Computed values

* α-germanium monoselenide, substitutional Mn impurity at the Ge site: DFT-HSE06 (remark: this charge state isn't settled) dNN(Mn–Se) at q = 0 2.57 Å, distance of the Mn atom from the lattice site, charge 0 0.59 Å, dNN(Mn–Se) at q = -2 2.57 Å, distance of the Mn atom from the lattice site, charge -2 0.70 Å